Simulation summary

OFR2 predicts that MgTaPd6 [P4/mmm] has an atomic volume of 14.9 A^3/atom.
DFT-PBEsol predicts that IrRh₆Cd [P4/mmm] has a computed band gap of 0.00 eV.
EAM (force field) gives AgCu [P4/mmm] (uniaxial strain ε = +1% along [100]) a strain energy per atom of 0.827 meV/atom and an axial stress under uniaxial loading (tensile positive) of 1.755 GPa.
EV93 gives Ga₂Al₃BAs₆ [Cm] (under biaxial strain of -1.2% in the (010) plane) a hole effective mass mh* harmonically averaged over directions of 0.299 m_e.
vdW-DF-cx predicts that 1T-platinum disulfide (+1.12% [1-100]/[0001] shear strain) (remark: doubtful: it relaxed to a cell whose proportions differ from the given one's by over 8%) has a strain energy per atom of 0.336 meV/atom and a σ_shear of 0.557 GPa.
rev-vdW-DF2 predicts that MnTe2 [Cmce] (+1.6% biaxial strain in the (001) plane) has a net magnetic moment μ of 0.95 μ_B/atom.
r2SCAN+D3(BJ) predicts that RhSi₄O₁₀ [P4/ncc] has an atomic volume of 13.5 A^3/atom.
MGGAC gives orthorhombic iodine a hole effective mass mh* harmonically averaged over directions of 0.346 m_e.
PET-OMat-S (machine-learned potential) gives InGa₂AlAs₄ [Pm] (uniaxially strained by +1.5% along [100], zero transverse strain) a strain energy per atom of 1.832 meV/atom and an axial stress under uniaxial loading (tensile positive) of 1.552 GPa.
HSE03 gives W₃GaC₂ [P6₃/mmc] a computed band gap of 0.00 eV.
DFT-PBEsol gives Au₂Mo₂O₇ [P-1] (using the Ag₂Mo₂O₇ cell parameters) an average nearest-neighbor distance ⟨dNN⟩ of 1.847 angstrom and a mean radius of the first coordination shell around the gold site of 2.384 angstrom.
r2SCAN+D3(BJ) gives Sb₄TeSe₃Cl₄ [P3m1] (under biaxial strain of -1.6% in the (0001) plane) a computed band gap of 1.29 eV.
DFT-PBEsol gives SiGeO₄ [Cmmm] a ρ_calc of 5.286 g/cc, an average nearest-neighbor distance ⟨dNN⟩ of 1.809 angstrom, an a-axis lattice constant of 6.062 angstrom, a unit cell dimension b of 6.129 angstrom, a length of lattice vector c of 2.785 angstrom and an average of the 6 shortest interatomic distances from the Si site of 1.799 angstrom.
DFT-r2SCAN gives Ta₂W₃ [R-3m] an atomic volume of 16.6 A^3/atom.
rev-vdW-DF2 predicts that Hf₂PtSe₆ [R-3] has a hole effective mass mh* harmonically averaged over directions of 0.308 m_e.
SevenNet-0 (machine-learned potential) gives Mo10CuRhAl4 [I-42m] a formation enthalpy of -0.22 eV atom⁻¹.